Computed values

r²SCAN run on LiRhSnO4 (Imma) finished: V/N = 11.7 Å³/atom
r²SCAN run on RhSbTe (Pmn21) finished: D_calc = 8.42 g/cm^3, energy above the convex hull of competing phases = -68 meV atom⁻¹, crystal binding energy relative to isolated atoms = 3.97 eV atom⁻¹, N(EF) = 0.12 per eV per atom [measured: RhSbTe (pyrite type): density = 8.96 g/cm³ (298 K, X-ray density)]
r²SCAN run on CsVWO6 (P21/m) finished: compression modulus = 77 GPa
HSE run on Ra2YPaO6 (I4/m) finished: net magnetization = 0.00 μB per atom
r²SCAN run on CuCr(SO4)3 (R-3) finished: V/N = 12.3 Å³/atom
r²SCAN run on lanthanum nickel borocarbide(110) (I4/mmm), spin polarization neglected finished: E_surf = 1.56 J m⁻²
r²SCAN run on LiPt2Se3 (R-3m) finished: V/N = 22.2 Å³/atom
r²SCAN+rVV10 run on germanane (germanium monohydride) (P-3m1) finished: E_form = 0.11 eV atom⁻¹
GGA-PBE run on NaTl-type LiCd finished: E_form = -0.26 eV atom⁻¹
rev-vdW-DF2 run on C2H2Cl2 (P21/c) finished: calculated band gap Eg = 3.82 eV
HSEsol run on KAlTe2 (I-42d) finished: net magnetization = 0.00 μB per atom
GGA-PBE run on UNb3 (P4/mmm) finished: V/N = 19.1 Å³/atom
GGA-PBE run on Sc3Mn2Ge3 (Cmcm) finished: calculated band gap Eg = 0.00 eV
r²SCAN run on pyrite-type nickel diselenide finished: compression modulus = 77 GPa
r²SCAN run on Sr3CrOsO7 (I4mm) finished: D_calc = 6.63 g/cm^3, crystal binding energy relative to isolated atoms = 5.57 eV atom⁻¹, N(EF) = 0.179 per eV per atom
r²SCAN run on PdBi (Cmcm) finished: compression modulus = 101 GPa
r²SCAN+rVV10 run on thorium disulfide (P-3m1) finished: E_form = -2.12 eV atom⁻¹ [measured: ThS2 (Pnma): formation enthalpy = -626 kJ/mol (298.15 K)]
r²SCAN+rVV10 run on Lu3SeSF5 (P63mc) finished: energy above the convex hull of competing phases = 50 meV atom⁻¹, crystal binding energy relative to isolated atoms = 6.05 eV atom⁻¹
r²SCAN run on Cs4CoS4 (P-421c) finished: V/N = 36.9 Å³/atom
r²SCAN run on Cr2MnSb3 (P63/mcm) finished: net magnetization = 1.68 μB per atom
GGA-PBE run on Rh2Be17 (P-6m2) finished: D_calc = 3.67 g/cm^3, crystal binding energy relative to isolated atoms = 4.20 eV atom⁻¹, N(EF) = 0.03 per eV per atom [measured: Rh2Be17 (phase not stated): density = 3.6 g/cm³ (X-ray density)]
GGA-PBE run on VIr3 (I4/mmm) finished: shear modulus of elasticity = 193.8 GPa, elastic modulus (E) = 483 GPa
HSE run on Y4As2Te3 (R-3m) finished: calculated band gap Eg = 0.62 eV
r²SCAN with spin-orbit coupling in second variation run on FeSbO3 (P4mm) finished: orbital magnetic moment of the most magnetic atom (r2SCAN) = 0.015 μB